crystal & symmetry & system & theory & remark & result \\
\hline
Ho$_3$GaO$_6$ & Cmc2$_1$ & (110) face, O-terminated, with Ho beneath, from the bulk band edges & r2SCAN meta-GGA & 4f levels left out & electron affinity 1.38 eV \\
CdSi$_{0.125}$Ge$_{0.875}$P$_2$ & I$\bar{4}$2d & disordered solid solution & r2SCAN meta-GGA & - & mixing energy 0.5 meV/atom; interaction parameter 0.018 eV per shared site; density 4.49 g/cm³; volume above Vegard's law 0.0 % \\
Sr$_6$YRh(BO$_3$)$_6$ & R$\bar{3}$ & electron self-trapping & r2SCAN meta-GGA & - & trapping energy 1.42 eV; level below conduction band 2.87 eV; distortion energy 1.45 eV \\
Y3Ir & Pnma & (010) surface, ending in Y over YIr & r2SCAN meta-GGA & - & surface energy 1.02 J/m² \\
beta-tungsten trioxide & Pbcn & (110) face, terminated by WO$_{0.5}$ (out of WO), with 0.5 O (out of WO) and 2 O beneath, from the bulk band edges & HSE06 hybrid DFT & - & ionization potential 9.37 eV \\
m-hafnium oxide & - & nearest-neighbor $\mathrm{S_{O}}$–$\mathrm{Li_{i}}$ pair & PBE0 & some electrons of S_O–Li_i(0) may be the host's own; a level of S_O–Li_i may be missing & transition level above valence band (+1/0) 5.65 eV \\
La2ZnRhO6 & P21/c & (010) surface, ending in 2 O over La & r2SCAN meta-GGA & - & tensile surface stress averaged over directions 0.4 N/m \\
Tl$_3$Cu$_3$Ta$_2$S$_8$ & C2 & point defect $\mathrm{V_{Cu}}$, crystallographic site 4c, frac. coords. [0.13, 0.25, 0.68] & r2SCAN+rVV10 with HSE06 band edges & - & transition level above valence band (0/-1) 0.07 eV; transition level below conduction band (0/-1) 2.55 eV \\
Zn$_3$P$_2$S$_8$ & P$\bar{4}$n2 & point defect $\mathrm{S_{Zn}}$, 4h site at (0, 0.5, 0.02), under the most favorable growth conditions for the defect & r2SCAN with HSE06 band edges & further charges may be stable & formation energy with Fermi level at valence band top (charge 0) 1.29 eV; formation energy with Fermi level at valence band top (charge -1) 2.81 eV; formation energy with Fermi level at valence band top (charge -2) 4.74 eV \\
LiB$_{13}$C$_2$ & Imma & point defect $\mathrm{P_{C}}$, at the allowed chemical potentials that minimize its formation energy & r2SCAN with HSE06 band edges & - & formation energy with Fermi level in mid gap 3.80 eV \\
YbTaO$_4$ (ytterbium tantalate) & P2/c & (010) face, terminated by 2 O, with Yb beneath, from the bulk band edges & r2SCAN meta-GGA & - & ionization potential 7.83 eV \\
SnGe3O8 & Immm & Al on Sn's site & DD-RSH-CAM & further charges may be stable & emission width at 300 K (electron capture at charge 0) 0.81 eV \\
Ba$_4$PtTi$_2$O$_{10}$ & Cmce & electron self-trapping & r2SCAN meta-GGA & - & trapping energy 0.23 eV; level below conduction band 0.75 eV; distortion energy 0.52 eV \\
CoGeS & P2$_1$/c & (100) face, Ge-terminated, with Co beneath & r2SCAN meta-GGA & - & tensile surface stress averaged over directions -0.4 N/m \\
Ta$_5$Mn & P4/mmm & (001) face, Ta-terminated, with Ta and Mn beneath & r2SCAN meta-GGA & - & work function 4.34 eV \\
wurtzite AlN & P63mc & C on N's site next to Ti on Al's site & HSE06 hybrid DFT & - & binding energy (positive if they attract) (Fermi level at mid-gap) 1.22 eV; binding energy (positive if they attract) (Fermi level at the conduction band's bottom) -0.57 eV; binding energy (positive if they attract) (between neutral defects) 3.10 eV \\
InGaZnO$_4$ (IGZO) & P2/m & nearest-neighbor $\mathrm{V_{Zn}}$–$\mathrm{V_{Zn}}$ pair, ordered alloy phase & HSE06 hybrid DFT & v_Zn–v_Zn can rearrange into a lower defect & transition level above valence band (-1/-3) 2.03 eV; transition level below conduction band (-1/-3) 0.96 eV \\
zinc-blende aluminum arsenide & - & interstitial Cu ($\mathrm{Cu_{i}}$) diffusion, 1+ charge state & HSE06 hybrid DFT & - & migration barrier (in all three dimensions) 0.33 eV \\
SrCaTi2O6 & Pmc21 & (210) surface, ending in O over O, O and SrCaTi2, from the bulk band edges & r2SCAN meta-GGA & - & ionization potential 6.84 eV \\
SnO & P4/nmm & Pd migration by the interstitial mechanism, tetragonal, charge 0 & HSE06 hybrid DFT & - & migration barrier (within the (0 0 1) plane) 0.63 eV \\
CdZnGe$_2$P$_4$ & I$\bar{4}$ & (001) face, terminated by a half-occupied layer of P, with CdGe beneath, from the bulk band edges & r2SCAN meta-GGA & - & electron affinity 4.17 eV \\
hexagonal perovskite Ba$_3$MgSb$_2$O$_9$ & - & (10$\bar{1}$0) face, terminated by a half-occupied layer of Ba$_2$Mg$_2$, with O beneath & r2SCAN meta-GGA & - & outer atoms move out from slab middle (Ba) -0.10 Å; outer atoms move out from slab middle (Mg) -0.49 Å \\
BiSbTe3 & P2/m & Zr on Bi's site, in the growth that favours it most & r2SCAN+rVV10 with HSE06 band edges & further charges may be stable & formation energy with Fermi level in mid gap 0.54 eV \\
YbCu$_4$Cd & F$\bar{4}$3m & - & r2SCAN meta-GGA & - & formation energy -0.21 eV per atom \\
Zn3(HPO4)(SeO3)2·H2O & P-1 & (21-1) surface, ending in O over HO8Se & r2SCAN meta-GGA & - & outer atoms move out from slab middle (O) 0.12 Å \\
NaMn2H2Si3BO11 & P-1 & (01-1) surface, ending in O over H (out of HO), O, H, O (out of HO) and SiO & r2SCAN+U & - & moment within spheres of topmost atoms (Mn) 4.09 μB \\
Ti$_4$VRh$_3$ & I4/mmm & (101) face, Ti-terminated, with Rh and Ti beneath & r2SCAN meta-GGA & - & work function 3.82 eV \\
MoO$_3$ (molybdenum trioxide) & P6$_3$/m & point defect $\mathrm{Nb_{Mo}}$ & r2SCAN with HSE06 band edges & - & emission width at 300 K (electron capture at charge 0) 0.68 eV \\
SrY$_2$S$_4$ & Cmcm & point defect $\mathrm{Zr_{Y}}$ & r2SCAN+rVV10 with HSE06 band edges & further charges may be stable & transition level above valence band (+1/0) 1.86 eV; transition level below conduction band (+1/0) 0.38 eV \\
SrAu$_2$SiTe$_4$ & I222 & (001) face, terminated by 2 Te, with SrAu$_2$Si beneath, from the bulk band edges & r2SCAN+rVV10 & - & ionization potential 4.95 eV \\
GdGa$_{0.5}$Ti$_{0.5}$O$_3$ & Pnma & disordered solid solution & r2SCAN+U & - & mixing energy 4.7 meV/atom; interaction parameter 0.095 eV per shared site; net spin moment 1.30 μB/atom; density 7.59 g/cm³; volume above Vegard's law 0.2 % \\
Pd$_2$In$_3$ & P$\bar{3}$m1 & point defect $\mathrm{V_{Pd}}^{×}$, Pd-rich growth conditions & r2SCAN meta-GGA & - & formation energy 1.48 eV \\